Simulation summary

Q: What does r2SCAN+rVV10 give for the reaction O-H* + SiMe3(NMe2) + MeNH2 → O-SiMe3* + HNMe2 + MeNH2 (first ligand exchange) on α-cristobalite SiO2(101) surface with a single-silanol density of 4.9 nm⁻² (1.63 nm² cell) (remark: not checked against measurements)?
A: The co-adsorption energy of both molecules before reaction (negative if bound) is -1.81 eV, the reaction energy (from the separated reactants to the separated products) is -0.86 eV, the reaction energy (from the separated reactants to the separated products, at the best site found) is -1.01 eV, the reaction energy (from the separated reactants to the adsorbed products, before desorption) is -1.51 eV and the desorption energy of both gaseous products is 0.64 eV.